Calculated properties

Within r2SCAN+rVV10, GaN(10-10), with one OH on each top Ga and one H on each top N, after adsorbing 4.1 HCl per nm² (0.99 nm² cell) (remark: a rebuilt layer, which a real surface needn't reach; from a provisional projection) is found to have a pre-modification mean ICOHP of the back bonds to Ga that survive, at surface N that becomes bonded to 1 added H of -5.72 eV and a final-state average ICOHP of the unbroken back bonds to Ga of surface N atoms having 1 added H neighbors of -5.62 eV.